Computed values

orthorhombic strontium fluoride (010) (thickness t = 5.7 Å) was studied in DFT (PBEsol), where its electron affinity χ equals 1.24 eV.

Within PBEsol0, Cd2S8SeTeZn8 [Pm, No. 6] is found to have a computed band gap Eg of 2.30 eV.

Within DFT (PBEsol), CuPt-ordered Ga0.5Al0.5As (11-20) (thickness t = 6.0 Å) is found to have an ionization energy of 5.21 eV.

HfZrTi2S8 (hafnium zirconium titanium sulfide) [P2, No. 3] was studied in DFT (PBE) (remark: doubtful), where its mean high-frequency relative permittivity equals 15.61.

The Zn_Al defect in AlAs2Ga3Sb2 [P-4m2, No. 115] (site fraction 1/4) was studied in PBEsol+D3(BJ), where its computed maximum gap around the Fermi energy equals 0.300 eV and its computed energy gap between occupied and unoccupied states equals 0.000 eV.

TiBr4 (titanium tetrabromide) [C2/c, No. 15] was studied in PBE+D3(BJ), where its computed maximum gap around the Fermi energy equals 1.639 eV and its computed energy gap between occupied and unoccupied states equals 1.639 eV.

Al5Ga3P7Sb [Cm, No. 8] was studied in SevenNet-0 (machine-learned potential), where its atomic volume equals 21.7 Å³ per atom.

Within DFT (PBE), WC-type niobium nitride (11-20) (thickness t = 11.8 Å) is found to have a specific surface energy of 2.84 J/m2.

Within DFT (PBE), L21 CrRu2Si (remark: not the ground state) is found to have an electronic DOS in a window of about ±0.2 eV centered on the Fermi energy of 0.239 states/eV per atom, a mean Fermi speed of 1.234 10⁵ m/s, a spin polarization ratio near the Fermi energy of 94.17 % and a largest single-site spin moment (m_max) of 2.061 Bohr magnetons.

Within DFT (PBE), the Cu_Ni defect in Y2PdNiBi2 intermetallic [R3m, No. 160] (site fraction 1/4) (remark: doubtful: it includes the strain energy of another functional's geometry) is found to have a ΔE_sub of 0.71 eV.

Within SevenNet-l3i5 (machine-learned potential), Mg3ZnSi4N8 [R-3m] is found to have an atomic volume of 8.7 Å³ per atom.

When Hf0.5Ti0.5O2 (orthorhombic, Pbcn) is measured, the optical gap is 3.42 eV (film, annealed, indirect allowed transition, XPS Hf:Ti 0.38:0.62, optical absorption). ordered Hf0.5Ti0.5O2 [P2_12_12, No. 18] was studied in PBE0, where its computed maximum gap around the Fermi energy equals 5.004 eV and its computed energy gap between occupied and unoccupied states equals 5.004 eV.